Computed values

Within PW91, boron substituting for carbon in Si₂CGe (space group R3m, No. 160) (1 in 7) is found to have a density of states within about 0.4 eV of the Fermi level of 0.198 states/eV per atom. The (112̄0) surface of SnSi₃ (space group P3m1, No. 156) (6.1 Å film, hydrogen-capped) was studied in GGA-PBE, where its ionization energy equals 5.13 eV. Within PET-OMAD-S (machine-learned potential), the (110) surface of SnHfS₄ (space group Imma, No. 74) (5.2 Å film) is found to have a surface energy of 0.44 J/m². A neutral vacant yttrium site (6-fold site) in Y₃C₂I (space group P3̄m1, No. 164) (24-atom cell) was studied in PBE0, where its calculated widest gap near the Fermi level equals 0.896 eV, its calculated gap between filled and empty levels equals 0.000 eV, its net spin moment of the cell equals 1 μB and its largest spin moment on one atom equals 0.131 μB. MoTiC (space group P3m1, No. 156) was studied in GGA-PBE, where its lattice constant a equals 3.015 Å and its lattice constant c equals 4.822 Å. Within PBE+D3(BJ), germanium substituting for antimony in Al₄PAs₂Sb (space group R3m, No. 160) (1 in 4) (remark: doubtful: it includes the strain energy of another functional's geometry) is found to have a substitution energy of 0.33 eV. Chlorine substituting for tellurium (site 3 of 3) in a sheet of Sb₄Se₃Te₃ (1 in 6) was studied in r²SCAN (remark: doubtful), where its mean distance from the doped site to its 3 nearest neighbours equals 2.938 Å. Nickel substituting for platinum in Al₃Pt₂ (space group P3̄m1, No. 164) (1 in 12) was studied in GGA-PBEsol, where its substitution energy equals 1.08 eV. A neutral Si vacancy (next to 4 Hf, 9 Si and 1 Ta) in Hf3TaSi8 (space group C222) (24-atom cell, from the pure elements) was studied in LAK (remark: doubtful: it includes the strain energy of another functional's geometry), where its formation energy equals 1.85 eV. Within GGA-PBE, Cl substituting for Br in La3GaBr3 (space group Pm-3m) (1 in 12) is found to have a density of states within about 0.4 eV of the Fermi level of 0.386 states/eV per atom. Within GGA-PBEsol, the (001) surface of Zr₄HfN₅ (space group I4/m, No. 87) (6.8 Å film) is found to have a work function of 2.28 eV. Within GGA-PBEsol, Mg₄SSeTe₂ (space group Pm, No. 6) is found to have a volume of 28.5 Å³ per atom.